Crystal, Symmetry, System, Theory, Remark, Three-axis average of the transverse orbital MR at a field-mean free path product of 100 T nm [%], Three-axis average of the transverse orbital MR at a field-mean free path product of 1000 T nm [%], "Longitudinal Lorentz-force magnetoresistance Δρ/ρ_0 (three-axis mean, B × mean free path = 100 T nm) [%]", "Longitudinal Lorentz-force magnetoresistance Δρ/ρ_0 (three-axis mean, B × mean free path = 1000 T nm) [%]"
CaCu2O7Sr2Tl, No. 123, after r2SCAN structural relaxation, r²SCAN + spin-orbit coupling + Boltzmann transport with a constant mean free path, not checked against measurements, 0.80, 36, 0.20, 9.9